Computed values

Calculations on orthorhombic GdCrAlB₆ (space group Imm2) with PBE yield a largest atomic magnetic moment of 6.89 Bohr magnetons, a saturation magnetisation μ_0M_s of 0.00 T, a magnitude of the spin polarisation of the Fermi-level density of states of 0.0 % and an energy advantage of parallel spin alignment over the best alternative arrangement of -10 meV per magnetic atom.

With r2SCAN+U, we obtain for MnHAsO4 (space group P21/m) a largest atomic magnetic moment of 4.15 Bohr magnetons, a saturation magnetisation μ_0M_s of 0.00 T and an energy advantage of parallel spin alignment over the best alternative arrangement of -67 meV per magnetic atom.

With r2SCAN, we obtain for cubic KCrTe₂ (space group Fd-3m) a largest atomic magnetic moment of 3.40 Bohr magnetons and a saturation magnetisation μ_0M_s of 0.30 T.

With r2SCAN, we obtain for cubic Ba₂InPuO₆ (space group Fm-3m) a largest atomic magnetic moment of 2.77 Bohr magnetons, a saturation magnetisation μ_0M_s of 0.00 T and an energy advantage of parallel spin alignment over the best alternative arrangement of -21 meV per magnetic atom.

Calculations on tetragonal Tl₃FeCl₅ (space group I4/mcm) with r2SCAN+U yield a largest atomic magnetic moment of 3.49 Bohr magnetons, a saturation magnetisation μ_0M_s of 0.00 T and an energy advantage of parallel spin alignment over the best alternative arrangement of -1 meV per magnetic atom.

Calculations on monoclinic Cs₂CoO₃ (space group C2/m) with r2SCAN+U yield a largest atomic magnetic moment of 1.98 Bohr magnetons, a saturation magnetisation μ_0M_s of 0.00 T and an energy advantage of parallel spin alignment over the best alternative arrangement of -1 meV per magnetic atom.

Calculations on monoclinic Y₂FeBr₂ (space group P2₁/m) with r2SCAN+rVV10 yield a largest atomic magnetic moment of 2.53 Bohr magnetons, a saturation magnetisation μ_0M_s of 0.00 T, a magnitude of the spin polarisation of the Fermi-level density of states of 0.0 % and an energy advantage of parallel spin alignment over the best alternative arrangement of -31 meV per magnetic atom.

Calculations on AgCrTeO6 (space group P312) with PBE yield a largest atomic magnetic moment of 1.04 Bohr magnetons, a saturation magnetisation μ_0M_s of 0.10 T, a magnitude of the spin polarisation of the Fermi-level density of states of 97 % and an energy advantage of parallel spin alignment over the best alternative arrangement of 10 meV per magnetic atom.

With r2SCAN+U, we obtain for Bi4CuCoO8 (space group P4/n) a largest atomic magnetic moment of 2.49 Bohr magnetons and a saturation magnetisation μ_0M_s of 0.00 T.

With r2SCAN+U, we obtain for rhombohedral Sr₂Fe₂W₂O₁₁ (space group R32) a largest atomic magnetic moment of 3.75 Bohr magnetons, a saturation magnetisation μ_0M_s of 0.00 T and an energy advantage of parallel spin alignment over the best alternative arrangement of -33 meV per magnetic atom.

Calculations on orthorhombic BaCo₂O₄ (space group Ama2) with r2SCAN+U yield a largest atomic magnetic moment of 2.71 Bohr magnetons, a saturation magnetisation μ_0M_s of 0.00 T and an energy advantage of parallel spin alignment over the best alternative arrangement of -278.8 meV per magnetic atom.

With r2SCAN+U, we obtain for orthorhombic CaCrF₇ (space group Imma) (remark: the magnetic order is undecided) a largest atomic magnetic moment of 0.86 Bohr magnetons, a saturation magnetisation μ_0M_s of 0.08 T and an energy advantage of parallel spin alignment over the best alternative arrangement of 0.0 meV per magnetic atom.